Computed values

Compound  System  Functional  Remark  Result
In-Zn-O in the amorphous phase (In:Zn at. ratio 1:3)  O atom (bonded to 1 In and 3 Zn at 1.96 to 2.12 Å), defect-free quenched configuration #1  HSE06 on r2SCAN geometries  such values missed their lab check; a learned potential made the glass  quadrupole coupling C_Q of ¹⁷O 1.33 MHz
elementary step Al(C$_2$H$_5$)$_2$(CH$_3$)* + * → Al(C$_2$H$_5$)$_2$* + CH$_3$* on Al-terminated Al$_3$Ti(110)  -  harmonic transition-state theory on r2SCAN+rVV10//rev-vdW-DF2  the same calculation in rev-vdW-DF2 missed its lab check on barriers  log10 of the forward rate constant in s⁻¹ (200 °C) 12.2; log10 of the forward rate constant in s⁻¹ (300 °C) 12.3; log10 of the forward rate constant in s⁻¹ (400 °C) 12.3; log10 of the backward rate constant in s⁻¹ (300 °C, per site at unit coverages) 10.9; log10 of the reaction probability per collision from the gas (300 °C) 0.0
intermediate state of parallel-stacked bilayer GaS midway between the AbbA BccB and AbbA CaaC configurations  stacking written from the bottom layer up, anion sites capitalized  HSE06-D3(BJ) on r2SCAN+rVV10 geometries  not checked against measurements; sensitive to the layer spacing, which this method didn't relax  energy relative to AbbA BccB stacking 19.51 meV per unit cell
fluorine-doped SnO$_2$ (space group P42/mnm) with 2.08% of the oxygen substituted (1.1×10²¹ dopant atoms/cm³)  periodic charge-neutral doping, pristine r2SCAN lattice constants, SOC not included  TASK on r2SCAN geometries  not checked against measurements  shift of the valence band edge on doping (aligned at the host's cores) -0.047 eV; spectral weight kept by the valence band edge 97 %; share of the valence band edge on F 0.1 %; shift of the conduction band edge on doping (aligned at the host's cores) -0.113 eV; spectral weight kept by the conduction band edge 99 %; share of the conduction band edge on F 0.5 %